Sc4RuAl in F-43m by r2SCAN -> magnitude of C_Q(Al) 3.82 MHz, maximum aluminum nuclear quadrupole resonance (NQR) frequency 1.15 MHz
Ga2MgSr2 in C2/m by r2SCAN -> ħω_p (intraband, unscreened) 2.80 eV, minimum unscreened plasma energy over polarizations 2.14 eV, energy of the lowest plasmon mode 10.93 eV, LSPR quality factor −ε′/ε″ (λ = 633 nm) 0.12, solar-weighted absorptance of an optically thick sample 45 %, VLT (10 nm film) 30 %
BiMo2O10 in P21/m by r2SCAN+rVV10 -> total spin moment (SOC included) 1.00 μB per formula unit
MgV4O9 in P4/n by r2SCAN+U -> electron DOS effective mass 11 m_0, effective density of states in the conduction band at 300 K 9e+20 per cm³, spacing of the two lowest conduction bands in the spin channel of the CBM 0.07 eV, hole eff. mass 22 m_0, effective hole mass for density of states calculations 23 m_0, effective density of states in the valence band at 300 K 2.8e+21 per cm³
TcPbO4I in C2/m by r2SCAN+rVV10 shifted to the HSE06 gap -> refractive index for 589 nm light polarised parallel to the b-axis 2.33, RI at 589 nm (vibration direction 4° from a) 2.56, refractive index n for 589 nm light polarised almost normal to the a–b plane 2.85
Ni2HfSi3 in I4/mmm by r2SCAN -> Bader volume averaged over Hf sites 13.3 Å^3, Bader volume averaged over Ni sites 13.9 Å^3, Bader volume averaged over Si sites 13.8 Å^3
RuCo5Zr6 in Cmmm by r2SCAN -> shear modulus G 68.2 GPa, elastic modulus (E) 176 GPa, Poisson's ratio 0.29, density 7.82 g cm⁻³, bulk modulus of elasticity 142 GPa, universal elastic anisotropy index 0.02
CaCeBr6 in C2/m by r2SCAN+rVV10 shifted to the HSE06 gap -> long-wavelength refractive index 1.98, high-frequency dielectric constant 3.91, index of refraction at 589 nm 2.16, Δn(λ → ∞) 0.050, optical birefringence at 589 nm 0.107, direct absorption onset at α = 1 μm⁻¹ 2.54 eV
AlSrI in R3m by r2SCAN+rVV10 -> V/N 36.0 A^3/atom
TaAcRa2O6 in C2/m by r2SCAN -> magnitude of C_Q(Ta) 98.6 MHz, maximum tantalum nuclear quadrupole resonance (NQR) frequency 19.8 MHz
PbHgCdF6 in P-31c by r2SCAN -> valence-band hole effective mass within the ab plane 1.5 m_0, c-axis hole mass m_h,c 1.3 m_0
AgScCr2O8·2H2O in P-1 by r2SCAN -> bulk elastic modulus 52 GPa